First-principles data

MS2 run on Ga2Ti6BC (Fm-3m, #225) (remark: doubtful: it includes the strain energy of another functional's geometry) finished: enthalpy of mixing ΔH_mix from the Pm-3m end members Ti3GaC and Ti3GaB = -3.498 meV per atom